Formula; Symmetry; System; Theory; Result
trigonal CNSn2Zr4; P-3m1; -; DFT-HSE06; density of states within about 0.2 eV of the Fermi energy 0.333 states/eV per atom
YRuO3; Pnma; (001) surface, 5.1 Å film; DFT-r2SCAN; "nearest-neighbor distance averaged over all atoms 2.007 angstrom; film thickness measured between the outermost atomic centers 4.317 angstrom; shortest interatomic distance 1.912 angstrom"